Simulation summary

Within SevenNet-0 (machine-learned potential), LaWO4 in C2/c (+1% biaxial strain in the (010) plane) is found to have a strain energy E_s of 1.759 meV per atom and an average of the two in-plane principal stresses (tension taken as positive) of 1.958 GPa.
Within HSE06+BSE, CaSnO3 (calcium metastannate) in R-3, No. 148 (under biaxial strain of -4.5% in the (0001) plane) is found to have a refractive index at λ = 589 nm from the Bethe–Salpeter equation of 1.978.
Within WC, Fe2Au6Li in C2/m, No. 12 is found to have an average DOS within approximately ±0.2 eV of the Fermi level of 0.716 states/eV per atom, a spin polarization ratio near the Fermi energy of -63.03 % and a max. atomic spin moment m_s of 3.060 Bohr magnetons.
Within DFT (PBEsol), Lu3ScSb4 in Pm-3m, No. 221 (ε_[111] = -3%, uniaxial) is found to have an applied uniaxial stress (σ > 0 for tension) of -1.569 GPa.
InGaSb2 in P4/mmm was studied in PET-OMat-S (machine-learned potential), where its ΔH_f equals 0.08 eV per atom.
GeCSn6 in Cmm2, No. 35 was studied in DFT (PBEsol), where its ΔH_f equals 0.47 eV per atom.
PtPd7 in Cmmm, No. 65 was studied in EAM (force field), where its volume equals 14.7 A^3/atom.
Within hybrid DFT (HSE06), CsB3S5 in P1 (-3% uniaxial strain along [100]) is found to have a volume of 23.9 A^3/atom.
V2MnPd9 in P4/mmm, No. 123 was studied in PBEsol+SOC, where its average DOS within approximately ±0.4 eV of the Fermi level equals 0.895 states/eV per atom, its max. atomic spin moment m_s equals 3.948 Bohr magnetons and its maximum magnitude of the site-projected orbital moment equals 0.012 Bohr magnetons.
Mn3Ir4 in I4/mmm, No. 139 was studied in DFT (PBEsol) (remark: doubtful), where its average DOS within approximately ±0.2 eV of the Fermi level equals 1.131 states/eV per atom.
ordered CuIn0.5Ga0.5O2 in P-6m2, No. 187 was studied in BEEF-vdW, where its theoretical E_g^dir equals 0.844 eV.
Ta7Cu6 in R-3m, No. 166 (under biaxial strain of +1.5% in the (0001) plane) was studied in DFT (PBEsol), where its average DOS within approximately ±0.4 eV of the Fermi level equals 0.779 states/eV per atom, its strain energy E_s equals 7.138 meV per atom and its average of the two in-plane principal stresses (tension taken as positive) equals 5.303 GPa.